Computed values

| crystal | space group | case | measured | theory | formation energy per atom [eV per atom] |
|---|---|---|---|---|---|
| Ba2Cu | P-3m1 | - | - | r2SCAN+rVV10 | 0.1 |
| Ta9Sn2C6 | Cm | no spin | - | r2SCAN | -0.5 |
| CrTi23O48 | P1 | - | - | r2SCAN+U | -3.2 |
| CuTi8Sn7F48 | P4/mmm | - | - | r2SCAN | -3.1 |
| VS2 | P3 | - | - | r2SCAN+rVV10 | -1.0 |
| Dy5AsS5 | C2/m | - | - | r2SCAN | -2.3 |
| tetragonal Tm2Ge2O7 | - | - | - | HSE06 | -2.7 |
| Gd2NH3 | Pn-3m | - | - | HSE06 | -0.8 |
| ThSi | I41/amd | - | ThSi (orthorhombic, Pnma): formation enthalpy = -128 kJ/mol (298 K) | r2SCAN+rVV10 | -0.7 |
| PbO2 | P2/m | - | PbO2 (tetragonal, P42/mnm): formation enthalpy = -277.4 kJ/mol, or -0.9584 eV/atom (298 K) | r2SCAN | -0.9 |
| NaCd3O4 | Cmmm | - | - | r2SCAN | -1.2 |
| ScVRu2 | P4/mmm | - | - | r2SCAN | -0.5 |
| ThTe3O8 | Ia-3 | - | - | HSE06 | -1.7 |
| Nb3Ga2 | P4/mbm | - | - | r2SCAN | -0.4 |
| Ni7Pt4Te | I4/mmm | - | - | r2SCAN | -0.1 |
| Ti2O3S | P4/nmm | - | - | r2SCAN+rVV10 | -2.7 |